Simulation summary

Formula	Symmetry	Functional	Formation energy [eV/atom]	measured
Sc2O3	R-3c	GGA-PBE	-3.53	Sc2O3 (Mn2O3 type, Ia-3): formation enthalpy = -1908.6 kJ/mol (298 K)